Computed values

Task: estimate the r2SCAN molecular dynamics result for the recoil ejection of HF from the surface of free-OH-terminated a-SiO2, reconstructed, then dosed with HF at 5.5 nm⁻² (single-trajectory MD, 1.144 eV outward-normal recoil of the intact HF, which has no covalent bonds to the surface and its F 2.78 Å below the highest atom, 1.45 nm² cell, 0 K) (remark: may be off, as the trajectory didn't conserve energy well; a learned potential made the glass).
Answer: magnetic moment summed over the atomic spheres of the HF at 16.3 fs 0.00 μB, magnetic moment summed over the atomic spheres of the HF at 32.8 fs 0.00 μB, magnetic moment summed over the atomic spheres of the HF at 49.3 fs 0.00 μB, magnetic moment summed over the atomic spheres of the HF at 68.8 fs 0.00 μB, magnetic moment summed over the atomic spheres of the HF at 88.3 fs 0.00 μB and magnetic moment summed over the atomic spheres of the HF at 109.3 fs 0.00 μB

Q: What does r2SCAN + T-matrix and Boltzmann transport give for the H_As defect in cubic indium arsenide (F-43m) (zero net charge, vacancy-interstitial-type complex with hydrogen off-center, concentration 1x10^20 cm^-3) (remark: this method missed its lab check; the host's gap nearly or wholly closes in this functional)?
A: The mean defect scattering rate of 0.5 THz phonons is 0.39 ns⁻¹, the mean defect scattering rate of 1 THz phonons is 20 ns⁻¹, the mean defect scattering rate of 1.5 THz phonons is 59 ns⁻¹ and the mean defect scattering rate of 2 THz phonons is 71 ns⁻¹.